Hf₂S₃Se (space group Cm, No. 8) was studied in evGW0@r2SCAN, where its calculated direct gap Eg,dir equals 2.577 eV.